## pristine TiN(100), N atom (bonded to 2 C and Si, and to Ti of the surface) of intact adsorbed SiH3(NMe2), coverage 0.86 per nm²
RPBE ΔSCF on r2SCAN+rVV10 geometries results
remark: its lab check passed, but had no case like this; the hole is probably overscreened in this small cell
N 1s binding energy (referenced to the Fermi level, calibrated to one measured line): 399.76 eV
binding energy offset of the nitrogen 1s photoemission peak from the substrate's own peak: 2.55 eV

## Si(100)-(2×1), with one NH2 and one H on each dimer, and every NH2 on the same side of the row, surface N atom (bonded to 2 H and Si, and to Cl of the adsorbate; donating an H bond to N; level with the adsorbate-free surface's top heavy atom) beside intact adsorbed ClF3, coverage 0.85 per nm²
r2SCAN ΔSCF on r2SCAN+rVV10 geometries results
remark: at best metastable, as a reacted form is lower
N 1s core ionization energy (relative to the vacuum level of the surface with no adsorbate, calibrated using one experimental peak): 403.76 eV

## hydroxylated monoclinic ZrO₂(1̄11) surface (4.5 bridging OH/nm²), N atom (bonded to 2 C and Zr; one of 2 alike) of intact adsorbed Zr(NEtMe)4, coverage 0.75 per nm²
HSE06 ΔSCF on r2SCAN+rVV10 geometries results
remark: its lab check passed, but had no case like this; a bond of the surface opens
N 1s core ionization energy (relative to the vacuum level of the surface with no adsorbate, calibrated using one experimental peak): 402.15 eV

## silylated SiO₂ (α-cristobalite, (101) face) with 2.4 –OSi(CH₃)₃ and 2.4 residual OH per nm², N atom (in a molecule with no bond to the surface; bonded to 2 C and Zr; one of 3 alike) of intact adsorbed ZrCp(NMe2)3, coverage 0.61 per nm²
HSE06 ΔSCF on r2SCAN+rVV10 geometries results
remark: its lab check passed, but had no case like this; one of several forms of this termination
N 1s core ionization energy (relative to the vacuum level of the surface with no adsorbate, calibrated using one experimental peak): 402.07 eV